First-principles data

With r²SCAN+rVV10, we obtain for a gain peak (mostly the Si-H stretch of SiH2 bonded to C and Si) in the infrared difference spectrum (after less before, reacting groups only, field normal to the surface, 20 cm-1 line width) of the step SiH3CH3(g) → SiH2CH3* + H* (at the two atoms of one dimer (bare Si and bare Si)) on (2×1) reconstruction of clean Si(001) (2.4 nm² cell) (remark: not checked against measurements; the product may have lower forms) a ΔIIR gained per cell (equal-height single line) of 14 km/mol.

With r²SCAN+rVV10, we obtain for a gain peak (mostly the C-H stretch of CH bonded to two C and Ru; the lower in wavenumber of 2 such) in the infrared difference spectrum (after less before, reacting groups only, field normal to the surface, 20 cm-1 line width) of the step Ru(chd)(CO)3 → Ru(chd)(CO)2* + CO (chd = 1,3-cyclohexadiene) on OH-terminated α-cristobalite SiO2(101) with 4.9 single Si-OH groups per nm² (1.6 nm² cell) (remark: not checked against measurements; the product may have lower forms) a ΔIIR gained per cell (equal-height single line) of 12 km/mol.

With r²SCAN+rVV10, we obtain for a gain peak (mostly the antisymmetric deformation of CH3 bonded to C) in the infrared difference spectrum (after less before, reacting groups only, field normal to the surface, 20 cm-1 line width) of the step Ru(dmbd)(CO)3 → Ru(dmbd)(CO)2* + CO* (dmbd = 2,3-dimethylbutadiene) on adsorbate-free Mo(110) (1.1 nm² cell) (remark: not checked against measurements; the product may have lower forms) a ΔIIR gained per cell (equal-height single line) of 6.8 km/mol.